{"compound": "WMn2CdO6", "space_group": "R3", "method": "r2SCAN+U+rVV10", "bulk modulus [GPa]": 145}
{"compound": "Mn2CrBa2P2O2", "space_group": "P4/mmm", "method": "r2SCAN", "bulk modulus [GPa]": 73}
{"compound": "Ga10MnLa2", "space_group": "I4/mmm", "method": "PBEsol", "bulk modulus [GPa]": 79}
{"compound": "cuprous oxide", "space_group": "Pn-3m", "method": "r2SCAN", "bulk modulus [GPa]": 127, "experimental value": "bulk modulus = 110 GPa (cuprite, 300 K, adiabatic)"}